{"compound": "α-cristobalite SiO2(101) with a single-silanol density of 4.9 nm⁻²", "system": "reaction O-Al(iBu)2* → O-AlH(iBu)* + Me2C=CH2 (β-hydride elimination; following O-H* + Al(iBu)3 → O-Al(iBu)2* + isobutane; the grafted Al is bonded to one O and one OH of the surface), in-plane supercell area of 1.63 nm²", "method": "HSE06-D3(BJ)//r²SCAN+rVV10", "calculated E_gap (thin slab, incl. surface states, before reaction) [eV]": 5.10, "E_HOMO − E_vac of the slab before the reaction step [eV]": -6.52, "slab LUMO energy relative to vacuum before the reaction step [eV]": -1.42, "calculated thin-slab band gap with surface states for the activated complex [eV]": 4.90, "calculated final-state band gap E_g of the thin slab (with surface states, without any gas-phase product) [eV]": 6.08, "slab HOMO energy vs. vacuum after reaction (any gas-phase product removed) [eV]": -7.46}
{"compound": "non-crystalline Si3N4 with surface concentrations [NH2] = 4.3 nm⁻² and [NH] = 4.3 nm⁻²", "system": "etch step (*N)2(*NH)SiF + HF(g) + HF(g) → (*N)(*NH)SiF2 + *NH + HF(g) (HF breaking the Si-N back bond (to *N), with a second HF as the proton's relay), at the Si atom initially bonded to one F (1.61 Å) and three N (1.70, 1.78, 1.82 Å), 1.78 Å bond cleaved, 1.16 nm² surface cell", "method": "HSE06-D3(BJ)//r²SCAN+rVV10", "remark": "its edge-sharing tetrahedra may be unusually reactive; one patch of a glass that a learned potential made; one site of one small amorphous model; the surface is metastable, as it has a lower form", "calculated electronic gap of the thin product slab (surface states included, no gas-phase products present) [eV]": 4.58, "slab HOMO energy vs. vacuum after reaction, with any gas-phase product removed [eV]": -5.47, "lowest unoccupied orbital energy ε_LUMO of the slab relative to E_vac (post-step, any volatile product removed) [eV]": -0.89}
{"compound": "H/Ge(100)-(2×1) with H-Ge-Ge-H dimers", "system": "etch step (*Ge)2Ge(OH)2 + H2O(g) → (*Ge)Ge(OH)3 + *GeH (H2O breaking the Ge-Ge back bond; once the site has reacted with 1 H2O), simulation cell of 1.28 nm²", "method": "HSE06-D3(BJ)//r²SCAN+rVV10", "remark": "its k-points omit Γ, so the gap may be too wide", "calculated electronic gap of the starting thin slab model, counting surface states [eV]": 1.81, "E_HOMO − E_vac of the slab before reaction [eV]": -5.14, "lowest unoccupied level of the slab relative to the vacuum level before reaction [eV]": -3.34, "calculated electronic band gap of the thin slab in the transition structure, with surface states included [eV]": 1.72, "calculated E_gap (thin slab, incl. surface states, products adsorbed) [eV]": 1.86}
{"compound": "Si(100)-2×1 fully terminated by H–Si–Si–H dimers", "system": "reaction Si-H* + SiMe3(NHSiMe3) → Si-NHSiMe3* + SiHMe3 (ligand's swap with surface hydrogen), in-plane supercell area of 1.18 nm²", "method": "r²SCAN+rVV10", "remark": "its k-points omit Γ, so the gap may be too wide", "calculated E_gap (thin slab, incl. surface states, before reaction) [eV]": 1.69, "calculated thin-slab band gap with surface states for the activated complex [eV]": 1.59, "calculated final-state band gap E_g of the thin slab (with surface states, without any gas-phase product) [eV]": 1.64}